orthorhombic Cs2RbMgI5 (space group Immm) by r2SCAN+rVV10 shifted to the HSE06 gap => direct optical absorption onset E_onset at 1 μm⁻¹ 4.24 eV, theoretical optical absorption onset relative to Eg 0.20 eV, direct optical absorption onset E_onset at 10 μm⁻¹ 5.02 eV, 589 nm absorption coefficient due to k-conserving transitions 0.00 per μm, theoretical maximum power conversion efficiency of a 0.5 μm thick solar cell from direct absorption 0.0 %
tetragonal HfNb2Sn (space group P4/mmm) by r2SCAN => CIELAB lightness L* 80, color coordinate a* -1, yellowness (b*) 0.00, chroma C* 1